| crystal | system | functional | remark | C-C distance in the transition state (breaking bond) [Å] | magnitude of the transition state's imaginary frequency (rigid slab) [cm-1] | net Bader charge on the adsorbate in the transition state [e] | zero-point correction to the forward barrier [eV] |
|---|---|---|---|---|---|---|---|
| reaction CHCHCHCC* → CHCHCH* + C2* on Ni-terminated δ-Ni2Si(100) (axes b < a < c) precovered with 19.1 Si per nm² | supercell area of 1.05 nm² | rev-vdW-DF2 | the surface itself rearranges; the layer rearranges into a lower form than its reference | 2.19 | 339 | -3.88 | -0.07 |
| CCH2CH2CCCHCHC* → CCH2CH2C* + CCHCHC* on Ir(111) precovered with 3.9 N atoms/nm² | supercell area of 1.03 nm² | rev-vdW-DF2 | - | 1.95 | 568 | -0.83 | -0.08 |
| reaction C2* → 2 C* on Al/Co-terminated CoAl(110) precovered with 6.6 AlCl per nm² | supercell area of 0.91 nm² | rev-vdW-DF2 | - | 1.93 | 109 | -2.77 | -0.03 |
| elementary step CH2CH* → CH2* + CH* over Mo/Si-terminated MoSi2(110) (tetragonal phase) | - | rev-vdW-DF2 | - | 1.97 | 499 | -1.84 | -0.08 |